DFT results

## Pr₆Fe₁₃Sb [I4/mcm]
r2SCAN meta-GGA results
atomic volume: 19.7 Å3/atom

## Hf₅MnSb₂ [I4/mcm]
r2SCAN meta-GGA results
atomic volume: 20.7 Å3/atom